Simulation summary

* 6H-Ba3CaRu2O9, Te_Ru, 1 of 4 replaced: r2SCAN meta-GGA (remark: not the ground state) unit cell dimension a 5.934 Å, c-axis lattice parameter 14.70 Å, mean dopant–neighbour distance over the 6 closest atoms 1.936 Å, volume change per atom 3.443 %